Calculated properties

Crystal & Symmetry & Case & Theory & Remark & Energy of formation [eV] \\
\hline
Ti2Pt2Cu2InAl & P-4m2 & neutral Cu vacancy, 32-atom cell, from the pure elements & DFT (PBEsol) & - & 0.20 \\
SnCu2AgSe4 & No. 121 & neutral missing Sn atom, 32-atom cell, chemical potentials of the pure elements & DFT (PBEsol) & - & 3.12 \\
PdRbCsS2 & No. 44 & neutral Li in an interstitial position, 35-atom cell, chemical potentials of the pure elements & TM & doubtful: it includes the strain energy of another functional's geometry & 0.52 \\
Ga4YLa3 & No. 123 & neutral missing La atom (14-fold site), 32-atom cell, chemical potentials of the pure elements & vdW-DF2 & doubtful: it includes the strain energy of another functional's geometry & 1.39 \\
NbWTi2O8 & Cmm2 & neutral O vacancy (site 1 of 4), 24-atom cell, from the pure elements & HSE06 hybrid DFT & doubtful: it includes the strain energy of another functional's geometry & 5.62 \\
Ru3Mn3V2 & No. 160 & neutral missing Mn atom (next to 3 Mn, 5 Ru and 6 V), 32-atom cell, chemical potentials of the pure elements & DFT (PBEsol) & doubtful & 1.80 \\
ZrHfCN & No. 99 & neutral Zr-on-Hf antisite (next to 1 C and 5 N), 48-atom cell, chemical potentials of the pure elements & DFT (PBEsol) & - & -0.07 \\
Al8AgNi6Pt & No. 65 & neutral missing Ni atom (site 2 of 3), 32-atom cell, chemical potentials of the pure elements & r2SCAN meta-GGA & - & 1.09 \\
Sn3PtS4Se4 & P1 & neutral Se vacancy (site 1 of 4), 24-atom cell, from the pure elements & PET-OMAD-S+D3(BJ) (machine-learned potential) & - & 1.52 \\
Ca2Nb3O8 & C2/m & neutral Ca vacancy, 26-atom cell, from the pure elements & AM05 & doubtful: it includes the strain energy of another functional's geometry & 3.68 \\
CoLaPoO6 & No. 149 & neutral He in an interstitial position, 27-atom cell, chemical potentials of the pure elements & DFT (PBEsol) & doubtful: the cell isn't fully relaxed & 0.64 \\
GaIn2P2As & No. 164 & neutral missing In atom, 24-atom cell, chemical potentials of the pure elements & mBEEF & doubtful: it includes the strain energy of another functional's geometry & 1.31 \\
Al3Ca2Si4 & No. 4 & neutral Al-on-Ca antisite (18-fold site), 36-atom cell, chemical potentials of the pure elements & r2SCAN-L & doubtful: it includes the strain energy of another functional's geometry & 2.08 \\
Pd14ZnAs & Amm2 & neutral Zn-on-Pd antisite (site 2 of 7), 32-atom cell, from the pure elements & HSE06 hybrid DFT & doubtful: it includes the strain energy of another functional's geometry & -1.71 \\
Cd2CaCs2S4 & No. 12 & neutral missing S atom (3-fold site), 36-atom cell, chemical potentials of the pure elements & BEEF-vdW & doubtful: it includes the strain energy of another functional's geometry & 2.28 \\
Al3Ta2Hf4C3 & No. 15 & neutral Al-on-Ta antisite, 24-atom cell, chemical potentials of the pure elements & DFT (PBEsol) & - & 1.88 \\